Simulation summary

- Zr₂GaBi (Amm2), (0 1 0) slab, 5.9 Å film: GGA-PBE density of states within about 0.2 eV of the Fermi energy 1.081 states/eV per atom
- Ti₂HfCN₂ (Imm2): GGA-PBEsol density of states within about 0.2 eV of the Fermi energy 0.359 states/eV per atom
- Li₅In₄ (P3̄m1): r²SCAN density of states within about 0.2 eV of the Fermi energy 0.154 states/eV per atom
- AuCd3 (Pm-3m), (111) surface, 4.9 Å film: GGA-PBEsol (remark: doubtful) density of states within about 0.2 eV of the Fermi energy 0.527 states/eV per atom
- B20 NiSi, (0 0 1) slab, 4.5 Å film: GGA-PBEsol density of states within about 0.2 eV of the Fermi energy 0.324 states/eV per atom
- InAlBi₂ (R3̄m): DFT-LDA density of states within about 0.2 eV of the Fermi energy 0.618 states/eV per atom
- ScBN₂ (C2/m): BLYP density of states within about 0.2 eV of the Fermi energy 0.106 states/eV per atom
- WNb (Cmmm), (100) surface, 11.2 Å film: DFT-LDA density of states within about 0.2 eV of the Fermi energy 1.165 states/eV per atom
- vacancy-ordered double perovskite Cs₂WCl₆, (1 1 1) slab, 6.1 Å film: GGA-PBE (remark: doubtful: the average over energy may be far from the value at the Fermi level itself, and can even change the other way) density of states within about 0.2 eV of the Fermi energy 1.563 states/eV per atom
- TaB, (001)-oriented film, about 8 Å thick, with W for the outermost Ta: BLYP density of states within about 0.2 eV of the Fermi energy 0.582 states/eV per atom
- Co₂FeAl (P4/mmm): GGA-PBE (remark: doubtful) density of states within about 0.2 eV of the Fermi energy 0.286 states/eV per atom, spin polarisation near the Fermi level 40.20 %
- B20 PtAl, (0 0 1) slab, 7.3 Å film: GGA-PBEsol density of states within about 0.2 eV of the Fermi energy 0.321 states/eV per atom
- TiHfCN (R3m), (112̄0) slab, 9.4 Å film: GGA-PBE density of states within about 0.2 eV of the Fermi energy 0.395 states/eV per atom
- InSb (Pmmn), (010) surface, 12.2 Å film: r2SCAN+D3(BJ) density of states within about 0.2 eV of the Fermi energy 0.538 states/eV per atom
- hcp Re (P63/mmc), (11-20) surface, 5.5 Å film: r²SCAN density of states within about 0.2 eV of the Fermi energy 0.893 states/eV per atom
- CoNi₂Si₆ (P3̄m1), (101̄0) slab, 9.8 Å film: DFT-LDA (remark: doubtful) density of states within about 0.2 eV of the Fermi energy 0.296 states/eV per atom